{"compound": "Tb4TeS3", "space_group": "P63/mmc", "method": "r2SCAN+rVV10", "hyperbolic bandwidth [eV]": 0.00, "chroma in the L*a*b* color space": 31, "L* value": 84, "redness (a*)": -3, "yellowness (b*)": 31.2, "lowest of the three principal plasma energies [eV]": 1.79}
{"compound": "Sc5SiS4", "space_group": "I4/m, no. 87", "method": "r2SCAN", "hyperbolic bandwidth [eV]": 0.00, "chroma in the L*a*b* color space": 7, "L* value": 62.8, "redness (a*)": -6, "yellowness (b*)": -3, "lowest of the three principal plasma energies [eV]": 4.54}
{"compound": "orthorhombic Y3Ge5", "method": "r2SCAN", "hyperbolic bandwidth [eV]": 0.00, "chroma in the L*a*b* color space": 2, "L* value": 77, "redness (a*)": 0.00, "yellowness (b*)": 2, "lowest of the three principal plasma energies [eV]": 1.77}
{"compound": "Ti4WC5", "space_group": "R-3m, no. 166", "method": "r2SCAN", "hyperbolic bandwidth [eV]": 0.00, "chroma in the L*a*b* color space": 4, "L* value": 70.8, "redness (a*)": -1, "yellowness (b*)": -4, "lowest of the three principal plasma energies [eV]": 3.82}
{"compound": "Pd5In2", "space_group": "Ibam", "method": "r2SCAN", "hyperbolic bandwidth [eV]": 0.00, "chroma in the L*a*b* color space": 5, "L* value": 81, "redness (a*)": 1, "yellowness (b*)": 5, "lowest of the three principal plasma energies [eV]": 5.08}
{"compound": "Ba3Pt2", "space_group": "R-3, no. 148", "method": "r2SCAN", "hyperbolic bandwidth [eV]": 0.00, "chroma in the L*a*b* color space": 7, "L* value": 65, "redness (a*)": 5, "yellowness (b*)": -5, "lowest of the three principal plasma energies [eV]": 1.79}
{"compound": "Ti2NbBi", "space_group": "P4/mmm, no. 123", "method": "r2SCAN+rVV10", "hyperbolic bandwidth [eV]": 0.00, "chroma in the L*a*b* color space": 3, "L* value": 79, "redness (a*)": -2, "yellowness (b*)": 3, "lowest of the three principal plasma energies [eV]": 3.46}
{"compound": "Ni3Cu13", "space_group": "C2/m, no. 12", "method": "r2SCAN", "hyperbolic bandwidth [eV]": 0.00, "chroma in the L*a*b* color space": 5, "L* value": 85.3, "redness (a*)": 0.00, "yellowness (b*)": 5, "lowest of the three principal plasma energies [eV]": 5.73}
{"compound": "Pd2Te", "space_group": "Pnma, no. 62", "method": "r2SCAN", "hyperbolic bandwidth [eV]": 0.00, "chroma in the L*a*b* color space": 6, "L* value": 76, "redness (a*)": 3, "yellowness (b*)": 5, "lowest of the three principal plasma energies [eV]": 3.24}
{"compound": "Zr2ZnN", "space_group": "P63/mmc", "method": "r2SCAN", "hyperbolic bandwidth [eV]": 0.02, "chroma in the L*a*b* color space": 4, "L* value": 75.4, "redness (a*)": 3, "yellowness (b*)": -3, "lowest of the three principal plasma energies [eV]": 2.80}
{"compound": "Sr5Ti5O13", "space_group": "P-1", "method": "r2SCAN", "hyperbolic bandwidth [eV]": 0.00, "chroma in the L*a*b* color space": 11, "L* value": 42, "redness (a*)": -1, "yellowness (b*)": -11, "lowest of the three principal plasma energies [eV]": 1.00}
{"compound": "Ca2LaCu6", "space_group": "P6/mmm, no. 191", "method": "r2SCAN", "hyperbolic bandwidth [eV]": 0.00, "chroma in the L*a*b* color space": 10, "L* value": 79.6, "redness (a*)": 7, "yellowness (b*)": 7, "lowest of the three principal plasma energies [eV]": 4.03}
{"compound": "Pd2Zn", "space_group": "Pnma, no. 62", "method": "r2SCAN", "hyperbolic bandwidth [eV]": 0.00, "chroma in the L*a*b* color space": 5, "L* value": 83, "redness (a*)": 0.00, "yellowness (b*)": 5, "lowest of the three principal plasma energies [eV]": 3.85}
{"compound": "Sc3Mg4Al", "space_group": "Im-3m, no. 229", "method": "r2SCAN", "hyperbolic bandwidth [eV]": 0.00, "chroma in the L*a*b* color space": 1, "L* value": 80, "redness (a*)": 1, "yellowness (b*)": 0.0, "lowest of the three principal plasma energies [eV]": 3.73}
{"compound": "CoGa3", "space_group": "P4_2/mnm, no. 136", "method": "r2SCAN", "hyperbolic bandwidth [eV]": 0.00, "chroma in the L*a*b* color space": 3, "L* value": 74.9, "redness (a*)": 0.00, "yellowness (b*)": -3, "lowest of the three principal plasma energies [eV]": 2.46}
{"compound": "NdAu6Si2", "space_group": "P4/mmm, no. 123", "method": "r2SCAN", "hyperbolic bandwidth [eV]": 0.00, "chroma in the L*a*b* color space": 4.2, "L* value": 78, "redness (a*)": 2, "yellowness (b*)": 4, "lowest of the three principal plasma energies [eV]": 5.23}
{"compound": "Au4InSb3", "space_group": "P-6m2, no. 187", "method": "r2SCAN+rVV10", "hyperbolic bandwidth [eV]": 0.00, "chroma in the L*a*b* color space": 4, "L* value": 88, "redness (a*)": -1, "yellowness (b*)": 3, "lowest of the three principal plasma energies [eV]": 5.31}
{"compound": "LaNbSi", "space_group": "P4/nmm, no. 129", "method": "r2SCAN", "hyperbolic bandwidth [eV]": 0.00, "chroma in the L*a*b* color space": 0.0, "L* value": 78, "redness (a*)": 0.00, "yellowness (b*)": 0.0, "lowest of the three principal plasma energies [eV]": 2.14}
{"compound": "WPd12", "space_group": "Im-3, no. 204", "method": "r2SCAN", "hyperbolic bandwidth [eV]": 0.00, "chroma in the L*a*b* color space": 1, "L* value": 81.5, "redness (a*)": 0.00, "yellowness (b*)": -1, "lowest of the three principal plasma energies [eV]": 2.33}
{"compound": "Ta2Cu", "space_group": "I4/mcm", "method": "r2SCAN", "hyperbolic bandwidth [eV]": 0.00, "chroma in the L*a*b* color space": 7, "L* value": 80.7, "redness (a*)": 2, "yellowness (b*)": 6, "lowest of the three principal plasma energies [eV]": 3.52}
{"compound": "Sc3Te2Se", "space_group": "C2/m, no. 12", "method": "r2SCAN", "hyperbolic bandwidth [eV]": 0.00, "chroma in the L*a*b* color space": 17, "L* value": 54, "redness (a*)": 16, "yellowness (b*)": -4, "lowest of the three principal plasma energies [eV]": 1.38}
{"compound": "V5GaC2", "space_group": "Immm, no. 71", "method": "r2SCAN+rVV10", "hyperbolic bandwidth [eV]": 0.00, "chroma in the L*a*b* color space": 2, "L* value": 78, "redness (a*)": 2, "yellowness (b*)": 1, "lowest of the three principal plasma energies [eV]": 2.47}
{"compound": "D022-TiGa3", "method": "r2SCAN", "hyperbolic bandwidth [eV]": 0.00, "chroma in the L*a*b* color space": 4, "L* value": 78, "redness (a*)": -1, "yellowness (b*)": -4, "lowest of the three principal plasma energies [eV]": 4.49}
{"compound": "Rh3Te8", "space_group": "R-3, no. 148", "method": "r2SCAN", "hyperbolic bandwidth [eV]": 0.13, "chroma in the L*a*b* color space": 3, "L* value": 75.7, "redness (a*)": 1, "yellowness (b*)": -3, "lowest of the three principal plasma energies [eV]": 1.39}
{"compound": "VIr5", "space_group": "Cmmm", "method": "r2SCAN", "hyperbolic bandwidth [eV]": 0.00, "chroma in the L*a*b* color space": 1, "L* value": 87.1, "redness (a*)": 1, "yellowness (b*)": -1, "lowest of the three principal plasma energies [eV]": 4.58}
{"compound": "ZrZn2Ge2", "space_group": "Cmcm", "method": "r2SCAN", "hyperbolic bandwidth [eV]": 0.00, "chroma in the L*a*b* color space": 1, "L* value": 82, "redness (a*)": -1, "yellowness (b*)": 0.0, "lowest of the three principal plasma energies [eV]": 2.78}
{"compound": "Mg2MnGa3", "space_group": "Cmcm, no. 63", "method": "r2SCAN", "hyperbolic bandwidth [eV]": 0.00, "chroma in the L*a*b* color space": 3, "L* value": 83.2, "redness (a*)": -2, "yellowness (b*)": 2, "lowest of the three principal plasma energies [eV]": 2.73}
{"compound": "La4Te3S", "space_group": "R-3m", "method": "r2SCAN", "hyperbolic bandwidth [eV]": 0.00, "chroma in the L*a*b* color space": 13, "L* value": 51, "redness (a*)": 6, "yellowness (b*)": 11, "lowest of the three principal plasma energies [eV]": 2.35}
{"compound": "BaLa2O2", "space_group": "I4/mmm, no. 139", "method": "r2SCAN", "hyperbolic bandwidth [eV]": 0.00, "chroma in the L*a*b* color space": 22, "L* value": 60.5, "redness (a*)": -1, "yellowness (b*)": 22, "lowest of the three principal plasma energies [eV]": 0.52}
{"compound": "Hf4BN2", "space_group": "C2/m, no. 12", "method": "r2SCAN", "hyperbolic bandwidth [eV]": 0.00, "chroma in the L*a*b* color space": 6, "L* value": 75, "redness (a*)": 4, "yellowness (b*)": 5, "lowest of the three principal plasma energies [eV]": 2.89}
{"compound": "Ta4FeGa", "space_group": "P4/mcc, no. 124", "method": "r2SCAN", "hyperbolic bandwidth [eV]": 0.00, "chroma in the L*a*b* color space": 4, "L* value": 79, "redness (a*)": -1, "yellowness (b*)": 3, "lowest of the three principal plasma energies [eV]": 1.57}
{"compound": "HfWSi", "space_group": "Pnma, no. 62", "method": "r2SCAN", "hyperbolic bandwidth [eV]": 0.00, "chroma in the L*a*b* color space": 0.0, "L* value": 76.2, "redness (a*)": 0.00, "yellowness (b*)": 0.0, "lowest of the three principal plasma energies [eV]": 2.83}